DFT results

We ran r2SCAN+rVV10 on aniline adsorbed on fluorinated wurtzite ZnO(0001), with 5.6 bridging F per nm² (molecular adsorption, coverage 0.92 nm⁻²) (remark: the slab has an unscreened polarization field; a bond of the surface opens) and found that its shortest bond length between an C atom of the adsorbate and an Zn atom of the surface is 2.38 Å, its shortest bond length between an N atom of the adsorbate and an Zn atom of the surface is 2.14 Å, its shortest N-H···F hydrogen bond length, from adsorbate H to acceptor F is 1.65 Å, its largest change in N–H bond distance upon adsorption is 0.034 Å, its largest adsorption-induced change in C-C bond length is 0.016 Å and its largest change in C–N bond distance upon adsorption is 0.011 Å.